DFT-HSE06 predicts that Zr5Al3 [I4/mcm] has a density of states within about 0.4 eV of the Fermi level of 0.860 states/eV per atom.
DFT-HSE06 gives FeAs2O [Pmc21] a theoretical widest gap near the Fermi level of 1.518 eV, a theoretical gap between filled and empty levels of 1.518 eV and a largest spin moment on one atom of 3.323 μB.
SevenNet-0 (machine-learned potential) predicts that Ta incorporated on the Sc sublattice (Ta$_\text{Sc}$) in Sc$_2$Se [P6$_3$/mmc] (1 out of 16) has a substitution energy of 0.50 eV.
PET-OMat-S+D3(BJ) (machine-learned potential) gives SrAgAuSnS4 [C2] a volume of 23.9 Å³ per atom.
rev-vdW-DF2 gives La6Sb2AsBr6 [P-31m] a formation energy of -1.84 eV per atom.
DFT-HSE06 predicts that Ag incorporated on the Pd sublattice (Ag$_\text{Pd}$) (next to 12 Pd) in CoPd$_3$ [P4/mmm] (1 out of 24) has a density of states within about 0.4 eV of the Fermi level of 0.309 states/eV per atom, a spin polarisation near the Fermi level of -27.42 % and a largest spin moment on one atom of 2.449 μB.
DFT-PBEsol gives a neutral Ti vacancy (site 3 of 6) in Ti2CoCu [P4mm] (48-atom cell, from the pure elements) a formation energy of 2.96 eV.
MACE-MPA-0+D3(BJ) (machine-learned potential) predicts that a (110) slab of orthorhombic Cd$_2$O$_4$Sn (d$_{slab}$ = 9.7 Å) has a surface energy of 1.42 J/m².
v2-sregTM gives Mg$_3$Zr$_2$ [R$\bar{3}$m] a density of states within about 0.2 eV of the Fermi level of 0.692 states/eV per atom.
DFT-PBEsol gives Co incorporated on the Fe sublattice (Co$_\text{Fe}$) in Fe$_3$MnSi$_4$ [R3] (1 out of 12) a substitution energy of -0.06 eV.
DFT (LDA) gives the (110) surface of Ca2AuN [Cmcm] (6.8 Å film) (remark: doubtful: it includes the strain energy of another functional's geometry) a surface energy of 1.16 J/m².
DFT (LDA) gives the (10-10) surface of Sc6ZnTe2 [P-62m] (20.0 Å film) a density of states within about 0.2 eV of the Fermi level of 1.357 states/eV per atom.